- O diffusion along the coincidence interface of Cu(111) with O-terminated α-quartz SiO2(0001), matched at 4:1 surface cells, rotated by 0°, SiO2 strained by 2.8% and 2.8%: PBEsol (remark: the same calculation in r2SCAN missed its lab check; an idealized interface) migration barrier of the interstitial O (along [-101]) 1.13 eV
- O diffusion along the coincidence interface of W(001) with TiN(001), matched at 8:9 surface cells, rotated by 45°, TiN strained by -0.2% and -0.2%: r2SCAN (remark: this method missed its lab check; an idealized interface) migration barrier of the interstitial O (along [010]) 1.75 eV, migration barrier of the interstitial O (along [-100]) 1.75 eV